DFT results

When the reaction Hf(NMe2)4 → Hf(NMe2)3* + NMe2* (Hf(NMe2)4 = tetrakis(dimethylamido)hafnium) at a full inhibitor layer of butanoic acid (bound by nPrCOOH → C4H7O2* + ½ H2; 6.1 per nm²), less one molecule per cell, on clean (111) surface of copper (at a gas pressure of 10 Pa, in a 1.48 nm² simulation cell) is calculated with transition-state theory on r²SCAN+rVV10 (remark: not checked against measurements; a higher saddle may lie on the way; a surface atom is drawn up, over an unknown barrier; an unconfirmed saddle; the inhibitors move aside, over an unknown barrier; with estimated vibrations), the log10 of the prefactor of the reaction from the adsorbed state in s⁻¹ at 250 °C is 9.9 and the base-10 logarithm of the unimolecular rate constant from the adsorbed state in s⁻¹ at 250 °C is -21.0.
We ran transition-state theory on r²SCAN+rVV10 on the reaction [C8H17S]* + HfCp(NMe2)3 → NMe2* + [C8H17S]Hf(C5H5)(NMe2)2 (HfCp(NMe2)3 = (cyclopentadienyl)tris(dimethylamido)hafnium) at a full inhibitor layer of 1-octanethiol (bound by OctSH → C8H17S* + ½ H2; 5.7 per nm²) on clean (0001) surface of ruthenium (at a gas pressure of 10 Pa, in a 1.57 nm² simulation cell) (remark: not checked against measurements; from a constrained structure, not a true saddle; with estimated vibrations) and found that its log10 of the prefactor of the reaction from the adsorbed state in s⁻¹ at 250 °C is 8.4 and its base-10 logarithm of the unimolecular rate constant from the adsorbed state in s⁻¹ at 250 °C is -82.3.
When the reaction [C7H5O2]* + MoCl5 → Cl* + [C7H5O2]MoCl4* at a full inhibitor layer of benzoic acid (bound by PhCOOH → C7H5O2* + ½ H2; 5.6 per nm²) on bare (100) face of TiN (at a gas pressure of 10 Pa, in a 1.78 nm² simulation cell) is calculated with transition-state theory on r²SCAN+rVV10 (remark: not checked against measurements; each molecule is taken to wait as the bound ion; from a constrained structure, not a true saddle; its electronic state is in doubt; the adsorbed precursor is ionized, so this holds only at about one per cell; with estimated vibrations), the log10 of the prefactor of the reaction from the adsorbed state in s⁻¹ at 400 °C is 10.8 and the base-10 logarithm of the unimolecular rate constant from the adsorbed state in s⁻¹ at 400 °C is -61.5.
We ran transition-state theory on r²SCAN+rVV10 on the reaction MoO2Cl2 → MoO2Cl* + Cl* at a full inhibitor layer of pyridine (bound by pyridine → C5H4N* + ½ H2; 5.2 per nm²) on bare TaN(100), cubic phase, distorted (at a gas pressure of 10 Pa, in a 1.54 nm² simulation cell) (remark: not checked against measurements; the adsorbed precursor is ionized, so this holds only at about one per cell; the ideal slab's distortion is peculiar to this cell; the reference layer relaxed to a lower form; with estimated vibrations) and found that its log10 of the prefactor of the reaction from the adsorbed state in s⁻¹ at 400 °C is 9.9 and its base-10 logarithm of the unimolecular rate constant from the adsorbed state in s⁻¹ at 400 °C is -10.2.
When the reaction O-H* + Hf(NMe2)4 → O-Hf(NMe2)3* + HNMe2 (Hf(NMe2)4 = tetrakis(dimethylamido)hafnium) at a full inhibitor layer of (dimethylamino)dimethyl(3,3,3-trifluoropropyl)silane (bound by SiMe2(C2H4CF3)(NMe2) + H* → SiC5H10F3* + C2H7N; 1.7 per nm²), less one molecule per cell, on a-HfO2 slab with 6.7 surface OH per nm² (at a gas pressure of 10 Pa, in a 1.19 nm² simulation cell) is calculated with transition-state theory on r²SCAN+rVV10 (remark: not checked against measurements; from a constrained structure, not a true saddle; one patch of a glass that a learned potential made; the true top may be higher; with estimated vibrations), the log10 of the prefactor of the reaction from the adsorbed state in s⁻¹ at 250 °C is 9.9, the base-10 logarithm of the unimolecular rate constant from the adsorbed state in s⁻¹ at 250 °C is 9.4 and the log10 of the reactive uptake coefficient at 250 °C is -0.5.
We ran transition-state theory on r²SCAN+rVV10 on the reaction Ru(tmm)(CO)3 → C7H5O3Ru* + H* (by C-H scission; Ru(tmm)(CO)3 = tricarbonyl(trimethylenemethane)ruthenium) at a full inhibitor layer of aniline (bound by aniline → C6H6N* + ½ H2; 2.7 per nm²) on clean (110) surface of tungsten (at a gas pressure of 10 Pa, in a 1.48 nm² simulation cell) (remark: not checked against measurements; an unconfirmed saddle; with estimated vibrations) and found that its log10 of the prefactor of the reaction from the adsorbed state in s⁻¹ at 250 °C is 10.3 and its base-10 logarithm of the unimolecular rate constant from the adsorbed state in s⁻¹ at 250 °C is -1.0.
We ran transition-state theory on r²SCAN+rVV10 on the reaction [C5HF6O2]* + Mo(CO)6 → [C5HF6O2]Mo(CO)5* + CO at a full inhibitor layer of hexafluoroacetylacetone (enol) (bound by Hhfac → C5HO2F6* + ½ H2; 2.6 per nm²) on bare Mo(110) (1.54 nm² cell, gas at 10 Pa) (remark: not checked against measurements; a higher saddle may lie on the way; an unconfirmed saddle; with estimated vibrations) and found that its log10 of the prefactor of the reaction from the adsorbed state in s⁻¹ at 250 °C is 9.0.
We ran transition-state theory on r²SCAN+rVV10 on the reaction Ru(tmm)(CO)3 → Ru(tmm)(CO)2* + CO (Ru(tmm)(CO)3 = tricarbonyl(trimethylenemethane)ruthenium) at a full inhibitor layer of 1,3-diisopropylimidazol-2-ylidene (bound by IiPr + H* → C9H17N2*; 0.7 per nm²) on a-SiO2 slab with 4.1 surface OH per nm² (at a gas pressure of 10 Pa, in a 1.45 nm² simulation cell) (remark: not checked against measurements; an unconfirmed saddle; one patch of a glass that a learned potential made; the slab has a lower form; with estimated vibrations) and found that its log10 of the prefactor of the reaction from the adsorbed state in s⁻¹ at 250 °C is 11.9 and its base-10 logarithm of the unimolecular rate constant from the adsorbed state in s⁻¹ at 250 °C is -4.4.